DFT results

Within PBEsol, lead metatantalate (C2/m) is found to have a calculated density of 8.319 g/cc, an avg. NN distance r_NN of 1.953 angstrom, a length of lattice vector a of 10.01 angstrom, a lattice parameter b of 3.850 angstrom, a lattice constant c of 7.580 angstrom and a cell angle beta (conventional cell) of 114.6 degrees.
RbScTe2 (P6_3/mmc) was studied in HSEsol, where its calculated band-gap energy equals 1.5 eV.